We ran r2SCAN on rhombohedral Ga9Al7O24 (R3, No. 146) and found that its density is 5.46 g/cm³, its energy above competing phases is 16 meV/atom and its cohesive energy is 5.58 eV/atom.